Computed values

formula & symmetry & system & functional & remark & result \\
\hline
brezinaite (Cr3S4) & C2/m & (001) surface, ending in half a plane of Cr over S & r²SCAN & - & atom-projected moment m of the Cr atoms closest to the surface 2.04 μB \\
Zr$_3$Fe$_2$Si$_3$ & Cmcm & (0 2 1)-oriented surface, terminated by Zr over Si & r²SCAN & - & atom-projected moment m of the Fe atoms closest to the surface 2.53 μB \\
Co2N & Pnnm & (010) surface, ending in half a plane of N over Co & r²SCAN & - & atom-projected moment m of the Co atoms closest to the surface 1.42 μB \\
gadolinium scandium oxide (GdScO$_3$) & P6$_3$/mmc & (10$\bar{1}$1)-oriented surface, terminated by a half-occupied layer of Gd over 2 O & r²SCAN & - & atom-projected moment m of the Gd atoms closest to the surface 6.75 μB \\
Sc$_5$Rh & C2/m & (2 0 $\bar{1}$)-oriented surface, terminated by a half-occupied layer of Sc over Sc and Sc & r²SCAN & - & atom-projected moment m of the Sc atoms closest to the surface 0.39 μB \\
CoPd2Se2 & Ibam & (110) surface, ending in half a plane of Pd over Se & r²SCAN & - & atom-projected moment m of the Co atoms closest to the surface 1.75 μB \\
TmFe2Si2(101) surface & I4/mmm, no. 139 & a half-occupied layer of Tm termination above Fe & r²SCAN & 4f moments left out & atom-projected moment m of the Fe atoms closest to the surface 2.44 μB \\
Zr$_5$TiZn$_4$ & P4/mmm & (1 0 1)-oriented surface, terminated by ZrZn over ZrZn and ZrTi & r²SCAN & - & atom-projected moment m of the Ti atoms closest to the surface 1.35 μB \\
Ba3InRu2O9 & P63/mmc & (10-10) surface, ending in half a plane of Ba2In2 over O & r²SCAN & - & atom-projected moment m of the Ru atoms closest to the surface 1.42 μB \\
Cr4GeTe8 & F-43m & (100) surface, ending in 2 Te over Cr2Te2 & r2SCAN+rVV10 & - & atom-projected moment m of the Cr atoms closest to the surface 3.15 μB \\
Co5Ga & C2/m & (010) surface, ending in half a plane of CoGa over 2 Co & r²SCAN & - & atom-projected moment m of the Co atoms closest to the surface 1.91 μB \\
cementite-type tricobalt carbide & - & (0 3 1)-oriented surface, terminated by C over 2 Co & r²SCAN & - & atom-projected moment m of the Co atoms closest to the surface 1.48 μB \\